Simulation summary

C15H18N2O2S in P-1 was studied in r²SCAN+rVV10, where its calculated lowest direct bandgap equals 3.18 eV.

KSbBrF3 in P-1 was studied in HSE06, where its calculated lowest direct bandgap equals 4.87 eV, its calculated Eg (with SOC) equals 4.61 eV and its calculated smallest direct gap including spin–orbit coupling (SOC) equals 4.77 eV.